DFT results

Task: estimate the DFT-r2SCAN result for Heusler Pd2MnAl.
Answer: formation energy from the elements -0.72 eV per atom

Task: estimate the r²SCAN+U result for BaSr2Y2Cu2PtO10 (Cm).
Answer: formation energy from the elements -2.50 eV per atom

Q: What does DFT-r2SCAN give for orthorhombic Mg2CdZnO4 (Pmn21)?
A: The formation energy from the elements is -2.13 eV per atom.

Q: What does r²SCAN+rVV10 give for orthorhombic La3As2O (Pnma)?
A: The formation energy from the elements is -2.23 eV per atom.

Task: estimate the r²SCAN+D4 result for Cd2O(OH)2 (P-3m1).
Answer: formation energy from the elements -1.19 eV per atom

Task: estimate the DFT-r2SCAN result for orthorhombic ZnAl2GeN4 (Pmn21).
Answer: formation energy from the elements -0.98 eV per atom

Task: estimate the DFT-r2SCAN result for L12 Mn3Sb.
Answer: formation energy from the elements -0.08 eV per atom

Task: estimate the DFT-HSE06 result for ZnInAsTe (Pmn21).
Answer: formation energy from the elements -0.47 eV per atom

Task: estimate the DFT-r2SCAN result for hexagonal Ba3CoN3 (P63/m).
Answer: formation energy from the elements -0.62 eV per atom

Task: estimate the DFT-r2SCAN result for hexagonal NaCaBi (P-62m).
Answer: formation energy from the elements -0.84 eV per atom

Q: What does DFT-r2SCAN give for AsCl2F (Pnma)?
A: The formation energy from the elements is -1.30 eV per atom.

As measured, PbCO3 (Pnma) has a formation enthalpy of -699.1 kJ/mol (orthorhombic, 298 K).
Task: estimate the DFT-HSE06 result for cerussite (lead(II) carbonate).
Answer: formation energy from the elements -1.40 eV per atom

Q: What does r²SCANh give for monoclinic RbAgHfTe3 (P21/m)?
A: The formation energy from the elements is -0.97 eV per atom.

Q: What does DFT-r2SCAN give for tetragonal Mn2Fe3Pb (I41/amd)?
A: The formation energy from the elements is 0.26 eV per atom.

Q: What does rev-vdW-DF2 give for rhombohedral Cs2AgZn2 (R-3m)?
A: The formation energy from the elements is -0.01 eV per atom.

Task: estimate the DFT-r2SCAN result for orthorhombic calcium metastannate.
Answer: formation energy from the elements -2.50 eV per atom